Simulation summary

## CoPd2Ni9 (P4/mmm)
EAM (force field) results
bulk modulus: 166 GPa

## Co4Ga (I4/m, No. 87), FM
PBEsol+SOC results
theoretical energy gap: 0.00 eV

## 6H-carborundum, [1-100]–[11-20] shear strain: +1.5%
DFT-r2SCAN results
hole conductivity effective mass (directional harmonic mean): 0.683 m_0
median photon energy of the optical transitions: 8.014 eV
E_strained − E_unstrained: 1.509 meV atom⁻¹
shear stress τ: 3.115 GPa
lab value: unstrained SiC (6H, P63mc): hole mass 1 m_e

## NiSi2P3 (Imm2), -3% uniaxial strain along [001]
DFT-PBEsol results
average DOS within approximately ±0.2 eV of the Fermi level: 0.265 states/eV per atom
E_strained − E_unstrained: 5.384 meV atom⁻¹
σ_uniaxial (tensile > 0): -3.056 GPa

## MnPt4Co5 (P4/m, No. 83)
DFT-PBEsol results
remark: doubtful
enthalpy of formation: -0.04 eV per atom

## CoPd5 (R32, No. 155), at 6 GPa
BLYP results
magnetic moment per atom: 0.61 μB/atom

## Hf3SiO8 (I-42m, No. 121)
DFT-r2SCAN results
electron effective mass: 1.46 m_0

## GaCuSO (R3m)
DFT-HSE06 results
theoretical Eg^dir: 1.248 eV